Within RPBE on r2SCAN+rVV10 geometries, one Hf atom on a perfect, vacancy-free 1T-PtSe2 ML sheet (freestanding) (remark: the same calculation in r2SCAN+rVV10 missed its lab check; may not be converged) is found to have an energy relative to the free atom (at the transition state for passing through) of -5.41 eV. Within ωB97M-V/C-PCM//B3LYP-D4, Si–H bond cleavage in SiF3-H by HF in aqueous solution (3 additional explicit water molecules, 1 M etchant, associative mechanism) (remark: this method missed its lab check) is found to have a Gibbs energy barrier at 25 °C (largest rise from the reactants or any minimum reached first) of 60.7 kJ/mol and a log10 of the Eyring rate per bond in s⁻¹ (25 °C, 1 mol/L of etchant) of 2.2.